| Crystal | System | Functional | Remark | Result |
|---|---|---|---|---|
| a free-standing (101) film of 6 cation layers cut from tetragonal (P42/nmc) Hf0.5Zr0.5O2 | indexed on a 3.6 × 3.6 × 5.2 Å cell, Hf and Zr in alternate planes, 1×2 cell, bare, doped with 2 Y for Hf and 1 O vacancy per 90 Å² cell, dopants in the middle layers | PBEsol on r2SCAN+rVV10 geometries | not checked against measurements | energy of solution of cubic bixbyite Y2O3 with formation of monoclinic HfO2 -0.195 eV per Y |
| substrate-free ZrO2 film with a thickness of 6 cation layers, cut parallel to the (001) plane of the polar Pca21 crystal | polar axis c, 1×2 cell, with 2 × (OH⁻ added on the positive face and H⁺ added on the negative face), doped with 2 Y for Zr and 1 O vacancy per 53 Å² cell, dopants in the outermost cation layer at the polarization's positive face | LDA on r2SCAN+rVV10 geometries | not checked against measurements; includes a lasting rearrangement of the host | energy of solution of cubic bixbyite Y2O3 with formation of monoclinic ZrO2 -0.219 eV per Y |